PET-OMAD-S (machine-learned potential) run on HgPb2Te3 (#164) finished: volume = 31 Å³ per atom